Within LDA, Hf2Ti7 [Amm2, orthorhombic] ([100] axis strained uniaxially by +1%) is found to have a density of states within about 0.2 eV of the Fermi level of 0.950 states/eV per atom, an energy relative to the unstrained cell of 0.899 meV/atom and a uniaxial stress, positive in tension of 2.256 GPa.
HfMoSe5 [I4mm, tetragonal] (at a pressure of 2 GPa) was studied in PBEsol, where its density of states within about 0.2 eV of the Fermi level equals 0.602 states/eV per atom.